DFT results

| Crystal | Symmetry | System | Theory | Remark | Transition level above valence band (+2/0) [eV] | Transition level below conduction band (+2/0) [eV] |
|---|---|---|---|---|---|---|
| ordered Hf<sub>0.5</sub>Zr<sub>0.5</sub>O<sub>2</sub> | P2<sub>1</sub> | Ar in an interstitial position (Ar<sub>i</sub>), ordered phase of the alloy | r²SCAN with HSE06 band edges | the carriers may be the host's own; a lower state may be missing; the guest may have taken a host atom's site; the host's gap may be too narrow; the carriers probably lie mostly on the host's atoms | 1.66 | 4.05 |